{"compound": "SrLaSc3RuSn2", "space_group": "P4mm", "system": "N_i", "method": "r²SCAN", "binding energy of a single interstitial N atom [eV]": 4.39, "lattice volume expansion due to a single nitrogen interstitial [Å³]": -2.9, "change in total cell magnetisation on addition of one nitrogen atom [Bohr magnetons]": -0.60}
{"compound": "Ti3Cr2Si3", "space_group": "Cmcm", "system": "interstitial N", "method": "r²SCAN", "binding energy of a single interstitial N atom [eV]": 2.13, "lattice volume expansion due to a single nitrogen interstitial [Å³]": -12.1, "change in total cell magnetisation on addition of one nitrogen atom [Bohr magnetons]": 2.43}
{"compound": "Hf6Ru2Pd5Al16", "space_group": "I4/mmm", "system": "N_i", "method": "r²SCAN", "binding energy of a single interstitial N atom [eV]": 4.21, "lattice volume expansion due to a single nitrogen interstitial [Å³]": -2.8, "change in total cell magnetisation on addition of one nitrogen atom [Bohr magnetons]": 0.00}
{"compound": "HfZr2Ni2", "space_group": "Pnnm", "system": "N_i", "method": "r²SCAN", "binding energy of a single interstitial N atom [eV]": 4.28, "lattice volume expansion due to a single nitrogen interstitial [Å³]": 0.8, "change in total cell magnetisation on addition of one nitrogen atom [Bohr magnetons]": 0.00}
{"compound": "Sc6Pd6CuAl16", "space_group": "Immm", "system": "interstitial N", "method": "r²SCAN", "binding energy of a single interstitial N atom [eV]": 4.53, "lattice volume expansion due to a single nitrogen interstitial [Å³]": -4.3, "change in total cell magnetisation on addition of one nitrogen atom [Bohr magnetons]": -6.06}
{"compound": "Sr3AcAl8", "space_group": "Pmma", "system": "interstitial N", "method": "r²SCAN", "binding energy of a single interstitial N atom [eV]": 1.85, "lattice volume expansion due to a single nitrogen interstitial [Å³]": 8.8, "change in total cell magnetisation on addition of one nitrogen atom [Bohr magnetons]": -1.44}